Simulation summary

| formula | symmetry | system | theory | remark | result |
|---|---|---|---|---|---|
| NbW2Mo4 | C2/m | +1.6% uniaxial strain along [001] | PET-MAD-S 1.6 (machine-learned potential) | - | strain energy 2.804 meV/atom; uniaxial normal stress (compression negative) 3.409 GPa |
| monoclinic Ru<sub>3</sub>CoCu<sub>6</sub>Al<sub>2</sub> | #8 | uniaxial strain ∥ [010]: +4.5%, transverse dimensions constant | PBEsol | doubtful | strain energy 21.67 meV/atom |